Simulation summary

Calculations on an MFM capacitor at V = 0 (film: Pca21 Hf0.5Zr0.5O2 (001), both electrodes: W (110)) (8 cation planes thick, ordered alloy, bcc W strained to fit the film, abrupt single-domain model, polarization counted from cubic fluorite, with Zr in place of all the outermost cations at its top interface, polarized away from the top interface) with TASK on r2SCAN+rVV10 geometries (remark: not checked against measurements) yield a ΔΦBn (top interface, vs. stoichiometric interface) of 0.04 eV.
With TASK on r2SCAN+rVV10 geometries, we obtain for a short-circuited RuO2(100)/Hf0.5Zr0.5O2(001)/RuO2(100) capacitor with a polar Pca2_1 film and O-terminated electrodes (8 cation planes thick, ordered alloy, rutile RuO2 strained to fit the film, abrupt single-domain model, polarization counted from cubic fluorite, with 1/2 O added and 1/2 H added for each outermost cation at its top interface, polarized away from the top interface) (remark: not checked against measurements; sensitive to spin; the film became distorted at an interface; sensitive to spin in the reference capacitor; the reference film became distorted at an interface) a ΔΦBn (top interface, vs. stoichiometric interface) of 0.15 eV.
With r2SCAN+rVV10, we obtain for a shorted capacitor of polar (Pca21) Hf0.5Zr0.5O2 (111) between Ru(0001) electrodes (6 cation planes thick, ordered alloy, hcp Ru strained to fit the film, abrupt single-domain model, polarization counted from cubic fluorite, with Mg in place of all the outermost cations and 1 O removed for each outermost cation at its top interface, polarized away from the top interface) (remark: not checked against measurements) a ΔΦBn (top interface, vs. stoichiometric interface) of 1.05 eV.
Calculations on the Ru(0001)/w-Al0.67Sc0.33N(0001)/Ru(0001) junction in short circuit (8 cation planes thick, ordered alloy with zigzag chains of the rarer cation, hcp Ru strained to fit the film, abrupt single-domain model, with 1/3 N added for each outermost cation at its top interface, polarized away from the top interface) with r2SCAN+rVV10 (remark: not checked against measurements) yield a ΔΦBn (top interface, vs. stoichiometric interface) of 0.55 eV.
With TASK on r2SCAN+rVV10 geometries, we obtain for an MFM capacitor at V = 0 (film: Pca21 ZrO2 (111), both electrodes: Ru (0001)) (6 cation planes thick, hcp Ru strained to fit the film, abrupt single-domain model, polarization counted from cubic fluorite, with 1/2 F added for each outermost cation at its top interface, polarized away from the top interface) (remark: not checked against measurements) a ΔΦBn (top interface, vs. stoichiometric interface) of 0.00 eV.
Calculations on a polar tetragonal (P4mm) BaTiO3(001) slab between the (001) faces of two short-circuited platinum electrodes (TiO2-terminated, 17 cation planes thick, fcc Pt electrodes lattice-matched to the film, sharp monodomain model, top interface's terminal cations fully replaced by Al, P pointing up, toward the top interface) with r2SCAN+rVV10 (remark: not checked against measurements; carriers spilled into the film in r2SCAN+rVV10, so barriers and fields reflect a pinned band edge, not the interface; carriers spilled into the film in r2SCAN+rVV10, so barriers and fields reflect a pinned band edge, not the interface in the reference capacitor) yield a ΔΦBn (top interface, vs. stoichiometric interface) of 0.05 eV.
With PBEsol on r2SCAN+rVV10 geometries, we obtain for a shorted MIM capacitor with a wurtzite AlN(0001) dielectric and Pt(111) electrodes (8 cation planes thick, fcc Pt strained to fit the film, single domain, with 1/3 O added for each outermost cation at its top interface, polarized toward the top interface) (remark: not checked against measurements; an electrode reconstructed; an interface reacted; an electrode reconstructed in the reference capacitor) a ΔΦBn (top interface, vs. stoichiometric interface) of -1.20 eV.
Calculations on a short-circuited Rh(111)/Hf0.5Zr0.5O2(111)/Rh(111) capacitor with the film in the ferroelectric Pca2_1 phase (6 cation planes thick, ordered alloy, fcc Rh strained to fit the film, abrupt single-domain model, polarization counted from cubic fluorite, with 1/2 O added for each outermost cation at its top interface, polarized toward the top interface) with RPBE on r2SCAN+rVV10 geometries (remark: not checked against measurements) yield a ΔΦBn (top interface, vs. stoichiometric interface) of 0.62 eV.
Calculations on a shorted capacitor of polar (Pca21) Hf0.5Zr0.5O2 (001) between Mo(110) electrodes (8 cation planes thick, ordered alloy, bcc Mo strained to fit the film, abrupt single-domain model, polarization counted from cubic fluorite, with W in place of all the outermost cations and 1 O added for each outermost cation at its top interface, polarized away from the top interface) with TASK on r2SCAN+rVV10 geometries (remark: not checked against measurements; the film became distorted at an interface) yield a ΔΦBn (top interface, vs. stoichiometric interface) of 0.98 eV.
Calculations on a short-circuited Pt(111)/Hf0.5Zr0.5O2(111)/Pt(111) capacitor with the film in the ferroelectric Pca2_1 phase (6 cation planes thick, ordered alloy, fcc Pt strained to fit the film, abrupt single-domain model, polarization counted from cubic fluorite, with 1/2 H added for each outermost cation at its top interface, polarized toward the top interface) with LDA on r2SCAN+rVV10 geometries (remark: not checked against measurements; an electrode reconstructed; an electrode reconstructed in the reference capacitor) yield a ΔΦBn (top interface, vs. stoichiometric interface) of -0.22 eV.
With RPBE on r2SCAN+rVV10 geometries, we obtain for an MFM capacitor at V = 0 (film: Pca21 ZrO2 (001), both electrodes: W (110)) (8 cation planes thick, bcc W strained to fit the film, abrupt single-domain model, polarization counted from cubic fluorite, with 1/2 O added for each outermost cation at its top interface, polarized away from the top interface) (remark: not checked against measurements) a ΔΦBn (top interface, vs. stoichiometric interface) of -0.07 eV.
Calculations on a short-circuited TiN(111)/HfO2(001)/TiN(111) capacitor with a polar Pca2_1 film and Ti-terminated electrodes (8 cation planes thick, rock-salt TiN strained to fit the film, abrupt single-domain model, polarization counted from cubic fluorite, with 1/2 O removed for each outermost cation at its top interface, polarized away from the top interface) with TASK on r2SCAN+rVV10 geometries (remark: not checked against measurements) yield a ΔΦBn (top interface, vs. stoichiometric interface) of 0.14 eV.
With LDA on r2SCAN+rVV10 geometries, we obtain for a shorted capacitor of wurtzite Al0.67Sc0.33N (0001) between W(110) electrodes (8 cation planes thick, ordered alloy with zigzag chains of the rarer cation, bcc W strained to fit the film, abrupt single-domain model, with 2/3 N added for each outermost cation at its top interface, polarized toward the top interface) (remark: not checked against measurements) a ΔΦBn (top interface, vs. stoichiometric interface) of 0.48 eV.
With LDA on r2SCAN+rVV10 geometries, we obtain for a shorted capacitor of wurtzite Al0.67Sc0.33N (0001) between Mo(110) electrodes (8 cation planes thick, ordered alloy with zigzag chains of the rarer cation, bcc Mo strained to fit the film, abrupt single-domain model, with 1/3 N removed and 1/3 O added for each outermost cation at its top interface, polarized away from the top interface) (remark: not checked against measurements) a ΔΦBn (top interface, vs. stoichiometric interface) of 0.00 eV.
With PBEsol on r2SCAN+rVV10 geometries, we obtain for a short-circuited SrRuO3/PbTiO3/SrRuO3 (001) capacitor with a tetragonal P4mm film and RuO2-terminated electrodes (17 cation planes thick, ending in PbO, cubic perovskite SrRuO3 strained to fit the film, abrupt single-domain model, with La in place of all the outermost cations at its top interface, polarized away from the top interface, reached by spontaneous reversal from the opposite polarity) (remark: not checked against measurements; sensitive to spin; carriers spilled into the film in r2SCAN+rVV10, so barriers and fields reflect a pinned band edge, not the interface; a band edge is near the Fermi level in r2SCAN+rVV10, so carriers may spill into the film in the reference capacitor) a shift of the top interface's electron barrier from the stoichiometric interface's (with the stoichiometric capacitor polarized the opposite way) of 0.64 eV.
With LDA on r2SCAN+rVV10 geometries, we obtain for a short-circuited TiN(111)/Hf0.5Zr0.5O2(001)/TiN(111) capacitor with a polar Pca2_1 film and Ti-terminated electrodes (8 cation planes thick, ordered alloy, rock-salt TiN strained to fit the film, single domain, polarization counted from cubic fluorite, with Ge in place of all the outermost cations at its top interface, polarized away from the top interface) (remark: not checked against measurements; an interface reacted; the film became distorted at an interface; the reference film became distorted at an interface) a ΔΦBn (top interface, vs. stoichiometric interface) of 1.36 eV.